DFT results

Crystal  Functional  Remark  Effective work function (EWF) [eV]
crystalline ReW gate electrode on a-HfO2, with 4.5 O/nm² at the interface  r²SCAN  a learned potential made the glass; this method failed its lab check  4.626
crystalline Nb3Tl gate electrode on a-Al2O3, with 4.5 O/nm² at the interface  r²SCAN  a learned potential made the glass; this method failed its lab check  4.366
MoSb on amorphous HfO2  r²SCAN  a learned potential made the glass; this method failed a lab check: effective work function on HfO₂  4.748